DFT results

Task: estimate the GGA-PBEsol result for substitutional lutetium (Lu_V) in bcc V (substitution level 1/32).
Answer: substitution energy E_sub 1.98 eV